crystal  space group  system  functional  remark  result
gaseous PtO(OH)  -  name: hydroxooxoplatinum  B2GP-PLYP-D3(BJ)//ωB97X-D3(BJ)  spin-contaminated  electronic energy of the quartet relative to the doublet 0.54 eV
InGaZnO4  P2/m  interstitial F, with its cations ordered, net spin 3 μB at charge +2 and 2 μB at charge +1, in a metastable form at charge +1  r2SCAN  the same atoms are lower as another defect; one charge would lose its carrier to a band; depends on the cell's size; this method missed its lab check  transition level above valence band (+2/+1) -0.36 eV; transition level below conduction band (+2/+1) 2.15 eV
monoclinic (P21/c) Hf0.5Zr0.5O2 with Nb on 6.25% of the cation sites and N on 3.12% of the anion sites  -  stress-free, one quasi-random Hf15Zr15Nb2O62N2 cell  r²SCAN+rVV10  -  effective coordination number of O 3.4; mean bond length of O 2.130 Å; effective coordination number of N 3.6; mean bond length of N 2.113 Å
a 6-atom Ir cluster on bare MgO(100)  -  lowest form found, unreacted with the surface  rev-vdW-DF2  the same calculation in r2SCAN+rVV10 missed its lab check; a larger cell may hold a lower, longer shape  energy to detach one atom as an isolated adatom 4.30 eV
bare Ru(0001)  -  reaction [C4H10O3P]H* + Hf(NEtMe)4 → [C4H10O3P]Hf(NEtMe)3* + HNEtMe (Hf(NEtMe)4 = tetrakis(ethylmethylamido)hafnium) at a full inhibitor layer of butylphosphonic acid (bound by BuPO3H2 → PC4H10O3* + ½ H2; 5.7 per nm²), less one molecule per cell,, 1.57 nm² cell  optB88-vdW//r²SCAN+rVV10  not checked against measurements; a higher saddle may lie on the way; from a constrained structure, not a true saddle; the reference layer relaxed to a lower form  transition-state energy (relative to the separated reactants) 1.11 eV; activation barrier (from the adsorbed state) 2.06 eV
Ta(NtBu)(NEt2)3 adsorbed on bare Mo(110)  -  coverage 0.65 per nm², intact  rev-vdW-DF2  the same calculation in r2SCAN+rVV10 missed its lab check  adsorption energy (negative if bound) -3.01 eV
anatase TiO2 with 2 In for Ti and 1 O vacancy in 16 formula units  -  lowest arrangement found, stress-free, space group Pm, the ideal anatase cell's axes a ≤ b, single domain at 0 K and fixed strain  PBEsol  the same calculation in r2SCAN+rVV10 missed its lab check  mean static permittivity 49.1; static permittivity along a 75.7; static permittivity along b 46.9; static permittivity along c 24.6
gas-phase reaction AlH2(CH2CHCH2) → AlH(CH2CHCH2) + H  -  -  rev-vdW-DF2//PBE0-D3(BJ)  not checked against measurements  reaction enthalpy at 298 K 330.8 kJ/mol
zinc-blende CSi  -  substitutional Zn impurity at the C site (Zn_C)  DD-RSH-CAM  a further charge may be stable; a charge may not be stable  lowest stable charge -1 e
diamond-cubic Ge  Fd-3m  Ca migration by the interstitial mechanism, path: the lowest for long-range travel, charge +2  PBEsol  the same calculation in r2SCAN missed its lab check  lowest principal value of the saddle's elastic dipole less the ground state's orientation average (positive if it expands the crystal) -6.1 eV; middle principal value of the saddle's elastic dipole less the ground state's orientation average (positive if it expands the crystal) 6.8 eV; highest principal value of the saddle's elastic dipole less the ground state's orientation average (positive if it expands the crystal) 6.8 eV
adsorbate-free Ir(111)  -  Al atom (bonded to 3 Cl, and to Ir of the surface) of intact adsorbed AlCl3, coverage 0.98 per nm²  r²SCAN on r²SCAN+rVV10 geometries  -  Bader charge of Al (ground state) 2.29 e; Bader charge of Al (with the core hole, counting its charge) 1.93 e; adsorbate's gain of Bader electrons with the core hole (which overstates the charge transfer) 1.11
fluorinated monoclinic ZrO₂(1̄11) surface (18.0 F/nm²)  -  surface Zr atom (bonded to 5 F and 4 O; 2.1 Å below the surface's top heavy atom; one of 3 alike)  HSE06 ΔSCF on r²SCAN+rVV10 geometries  its lab check passed, but had no case like this; the surface is metastable, as it has a lower form; its calibration, in a metal, may not carry over; less sure for a transition metal in a compound  core-level Zr 3d5/2 binding energy (from the vacuum level, calibrated to one measured line) 190.55 eV